DFT results

rev-vdW-DF2 gives the band of the N-H stretch of weakly hydrogen-bonded NH2 bonded to Hf and Si (one mode per cell) at the reacting site before the step N-HfCl3* + NH3 → N-HfCl2(NH2)* + HCl (earlier: HfCl4 binds at N-H and loses Cl as HCl) on (0001) face of beta-Si3N4 carrying 6.0 NH2 sites and 6.0 NH sites per nm² (lateral cell size 1.5 nm²) (remark: not checked against measurements) an infrared intensity (per cell, field normal to the surface) of 29 km/mol.
PBE0-D3(BJ) gives gaseous GeI2 a dipole moment of 1.55 D, a HOMO energy of -7.33 eV, a calculated HOMO-LUMO gap of 4.00 eV, a zero-point energy of 3.2 kJ/mol, a standard entropy at 298 K of 332 J/(mol K) and a harmonic wavenumber of the strongest infrared band of 232 cm-1.